formula	space group	method	result
PaRb3Te4	Cmmm	r²SCAN+rVV10	shortest Pa–Te bond length 2.92 angstrom; shortest Rb–Te bond length 3.52 angstrom
Ti2PdAu6	C2/m	r2SCAN	Au–Au nearest-neighbor distance 2.76 angstrom; shortest Ti–Au bond length 2.80 angstrom; shortest Pd–Au bond length 2.82 angstrom
AlGa8Zn6	P-31m	r2SCAN	shortest Zn–Ga bond length 2.59 angstrom; shortest Zn–Al bond length 2.68 angstrom
IrCuBi2O6	P-1	r²SCAN+U	shortest Cu–O bond length 1.97 angstrom; shortest Ir–O bond length 1.97 angstrom; shortest Bi–O bond length 2.30 angstrom
PdNi7	Fm-3m	r2SCAN	Ni–Ni nearest-neighbor distance 2.51 angstrom; shortest Ni–Pd bond length 2.51 angstrom
Zn9AgMn2	P4/mmm	r2SCAN	Zn–Zn nearest-neighbor distance 2.64 angstrom; shortest Mn–Zn bond length 2.67 angstrom; shortest Ag–Zn bond length 2.72 angstrom
GaInIrCa	Cmc21	r2SCAN	shortest Ir–Ga bond length 2.60 angstrom; shortest Ir–In bond length 2.71 angstrom; shortest Ca–Ir bond length 2.97 angstrom
Bi2MnEr6	P-62m	r²SCAN+rVV10	shortest Er–Mn bond length 2.88 angstrom; shortest Er–Bi bond length 3.17 angstrom
AlLaO3	C2/c	r2SCAN	shortest Al–O bond length 1.74 angstrom; shortest La–O bond length 2.29 angstrom
InLaGeS4	P21	r²SCAN+rVV10	shortest Ge–S bond length 2.20 angstrom; shortest La–S bond length 2.93 angstrom; shortest In–S bond length 2.99 angstrom
Nb5Si3P	P63/mcm	r2SCAN	shortest Nb–P bond length 2.46 angstrom; shortest Nb–Si bond length 2.60 angstrom; Nb–Nb nearest-neighbor distance 2.68 angstrom
Zr2ULi2S6	C2/m	r2SCAN	shortest Li–S bond length 2.57 angstrom; shortest Zr–S bond length 2.60 angstrom; shortest U–S bond length 2.73 angstrom
PaLiNaS3	P21/m	r2SCAN	shortest Li–S bond length 2.53 angstrom; shortest Pa–S bond length 2.62 angstrom; shortest Na–S bond length 2.83 angstrom
ZnRhY6	I4/mmm	r2SCAN	shortest Y–Rh bond length 3.01 angstrom; shortest Y–Zn bond length 3.01 angstrom; Y–Y nearest-neighbor distance 3.36 angstrom
V2TaSb	Ama2	r2SCAN	V–V nearest-neighbor distance 2.51 angstrom; shortest Ta–V bond length 2.52 angstrom; shortest V–Sb bond length 2.77 angstrom
BaSb2Se4	Cc	r²SCAN+rVV10	shortest Sb–Se bond length 2.60 angstrom; shortest Ba–Se bond length 3.21 angstrom